With DD-PBE0 on HSE06 geometries, we obtain for the lanthanum-chlorine pair (La_Zr–Cl_O) in monoclinic ZrO2 (charge -1, spin 1/2, on the O site with 3 Zr at a mean 2.09 Å, about C1 symmetry, nucleus: Cl with 2 Zr at 2.46 to 2.49 Å, 2 O at 2.60 to 2.67 Å and 1 La at 2.78 Å, part of the defect, 2.49 Å from the atom with the most spin) (remark: the isotropic part lacks core polarization) a ³⁵Cl isotropic hyperfine coupling constant of -2.33 MHz and an axial part b of the chlorine-35 hyperfine interaction (where A∥ = a + 2b) of -0.37 MHz. Calculations on the germanium-chlorine pair (Ge_Al–Cl_O) in sapphire (Al2O3) (charge +1, spin 1/2, about C1 symmetry, nucleus: Cl with 3 Al at 2.12 to 2.25 Å and 1 Ge at 2.38 Å, part of the defect, 2.38 Å from the atom with the most spin) with HSE06 (remark: this charge is never the stable one; the isotropic part lacks core polarization; in a test radical the isotropic part was over 25% off the all-electron value) yield a ³⁵Cl isotropic hyperfine coupling constant of 38.6 MHz and an axial part b of the chlorine-35 hyperfine interaction (where A∥ = a + 2b) of 10.2 MHz. Calculations on the zinc-chlorine pair (Zn_Ga–Cl_O) in beta-Ga2O3 in No. 12 (charge +1, spin 1/2, on the Ga site with 4 O at a mean 1.84 Å and the O site with 3 Ga at a mean 1.91 Å, about C1 symmetry, nucleus: Cl with 1 Zn at 2.31 Å and 2 Ga at 2.35 to 2.37 Å, part of the defect, 3.18 Å from the atom with the most spin) with HSE06 (remark: the isotropic part lacks core polarization; in a test radical the isotropic part was over 25% off the all-electron value) yield a ³⁵Cl isotropic hyperfine coupling constant of -0.47 MHz and an axial part b of the chlorine-35 hyperfine interaction (where A∥ = a + 2b) of 1.05 MHz.